Computed values

Cr4PtRh11 in I4/mmm by r2SCAN+SOC -> density of states within about 0.4 eV of the Fermi level 1.010 states/eV per atom, largest spin moment on one atom 2.897 μB, largest orbital moment on one atom, in size 0.069 μB
TiNb2Ru6Al3 in I4/mmm, neutral Ru vacancy (next to 4 Al, 2 Nb and 2 Ti), 24 atoms per supercell by HSE06 hybrid DFT -> density of states within about 0.4 eV of the Fermi level 0.197 states/eV per atom